We ran rev-vdW-DF2//r2SCAN+rVV10 on the etch step (*Si)GeH2F + H2O(g) → *SiH + GeH2F(OH)(g) (H2O breaking the last Ge-Si back bond) on slab of Si(111) whose top-layer atoms are each capped with one H (1.15 nm² slab model) (remark: not checked against measurements) and found that its adsorption energy ΔE_ads of the unreacted species (more negative = more strongly bound) is -0.28 eV, its net energy change from isolated reactants to isolated products is 0.18 eV, its reaction energy from separated reactants to adsorbed products is 0.01 eV and its desorption energy E_des of the volatile product is 0.17 eV. When the reaction O-H* + Si(OEt)4 → O-Si(OEt)3* + EtOH (first ligand exchange) on alpha-cristobalite SiO₂ (101) surface, single silanol coverage 4.9 /nm² (lateral cell area of 1.63 nm²) is calculated with HSE06-D3(BJ)//r2SCAN+rVV10 (remark: not checked against measurements), the E_ads of the unreacted molecule (negative = bound) is -1.36 eV, the E(separated products) − E(separated reactants) is -1.00 eV, the energy of reaction from isolated reactants to isolated products, at the best site identified is -1.17 eV, the reaction energy from separated reactants to adsorbed products, before desorption is -1.52 eV and the energy of desorption of the gaseous product is 0.51 eV. When the reaction PH3(g) → PH2* + H* (dissociative adsorption) at the two atoms of one dimer (bare Si and bare Si) on bare Si₀.₅Ge₀.₅(001)-2×1 surface (lateral cell area of 2.46 nm²) is calculated with r2SCAN+rVV10 (remark: not checked against measurements; one random arrangement of the alloy), the E_ads of the unreacted molecule (negative = bound) is -1.37 eV and the E_rxn (product vs. separated reactants) is -2.32 eV. When the etch step (*Ge)2(*GeH)GeF + HF(g) → (*Ge)(*GeH)GeF2 + *GeH (HF breaking the Ge-Ge back bond) on H-terminated Ge(100)-(2×1) (one H per dimer atom) (1.28 nm² slab model) is calculated with r2SCAN+rVV10 (remark: not checked against measurements), the adsorption energy ΔE_ads of the unreacted species (more negative = more strongly bound) is -0.56 eV and the energy of reaction (infinitely separated reactants to product) is -0.01 eV. We ran r2SCAN+rVV10 on the etch step (*N)2(*NH)Si(NH2) + HF(g) → (*N)2(*NH)SiF + NH3(g) (HF replacing NH2, with a neighbouring group of the surface as the proton's relay) on β-Si₃N₄(0001) surface with 6.0 NH₂ and 6.0 NH groups per nm² (A = 1.50 nm² per surface cell) (remark: not checked against measurements) and found that its adsorption energy E_ads prior to reaction, with negative values for exothermic adsorption is -0.80 eV, its energy of reaction between the separated reactants and the separated products is -1.02 eV, its reaction energy from the separated reactants to the adsorbed products, before desorption is -1.43 eV and its ΔE_des of the gaseous product is 0.41 eV. We ran rev-vdW-DF2//r2SCAN+rVV10 on the ligand transfer Cl* + CH3COOH → CH3COO* + HCl, which hands CH3COO to a top Hf atom (originally bonded to 4 O and 3 Cl) on chlorinated monoclinic HfO₂(1̄11) surface at a Cl coverage of 9.2 nm⁻² (A = 1.31 nm² per surface cell) (remark: not checked against measurements; includes the strain of a crowded layer) and found that its adsorption energy E_ads prior to reaction, with negative values for exothermic adsorption is -0.55 eV and its energy of the separated products relative to the separated reactants, in the most stable surface configuration found is -0.62 eV. We ran RPBE//r2SCAN+rVV10 on the reaction OH* + EtSH → SEt* + H2O (surface group's replacement) on hydroxylated bixbyite Y₂O₃(111), OH_br density = 3.1 nm⁻² (br = bridging) (lateral cell area of 1.94 nm²) (remark: not checked against measurements) and found that its E_ads of the unreacted molecule (negative = bound) is -0.08 eV. We ran RPBE//r2SCAN+rVV10 on the reaction SiH2Cl2(g) → SiHCl2* + H* (dissociative adsorption) at the two atoms of one dimer (bare Si and bare Si) on bare Si₀.₇₅Ge₀.₂₅(001)-2×1 surface, epitaxially strained to silicon (−1.0%) (lateral cell area of 2.36 nm²) (remark: not checked against measurements; one random arrangement of the alloy) and found that its E_ads of the unreacted molecule (negative = bound) is 0.27 eV and its E_rxn (product vs. separated reactants) is -1.50 eV.